Simulation summary

When sodium tantalum bismuth oxide (Na2TaBiO6) (R3, rhombohedral) is calculated with LDA (remark: doubtful: it includes the strain energy of another functional's geometry), the formation energy is -2.2 eV per atom.
We ran PBEsol on Al3PBi2 (P3m1, trigonal) (remark: without LO-TO splitting) and found that its highest-frequency Γ mode without LO–TO splitting is 409 cm^-1.
When TaZnAl2 intermetallic (I-4m2, tetragonal) (constrained to the WZnAl2 lattice) is calculated with PBEsol, the resistivity–mean free path product in the basal plane is 15.31 10⁻¹⁶ Ω m² and the bulk resistivity × MFP, c direction is 13.59 10⁻¹⁶ Ω m².
When tantalum gallium carbide (Ta2GaC) (R3m, rhombohedral) is calculated with MACE-MPA-0 (machine-learned potential), the incompressibility is 195 GPa.